Computed values

| Compound | Space group | Method | Remark | Excess enthalpy over a mechanical mixture of Cmcm WAs and Cmcm TaAs [meV/atom] |
|---|---|---|---|---|
| W5TaAs6 | Amm2 | rVV10 | doubtful: it includes the strain energy of another functional's geometry | 11.12 |
| WTa5As6 | Amm2 | rVV10 | doubtful: it includes the strain energy of another functional's geometry | -12.45 |